Computed values

MnNi<sub>2</sub> (C2/m, No. 12) (uniaxial strain ε = +2.25% along [010]) was studied in N12, where its net spin moment equals 0.0 μB per atom.
CaCuBi (P4/nmm) was studied in PET-OMat-S (machine-learned potential), where its C44 equals 17.82 GPa, its Poisson's ratio (Hill) equals 0.293, its longitudinal wave velocity of the polycrystalline aggregate equals 3.207 km s⁻¹, its S-wave velocity of the polycrystalline material equals 1.734 km s⁻¹ and its Debye temperature Θ<sub>D</sub> from the average sound velocity equals 197.2 K.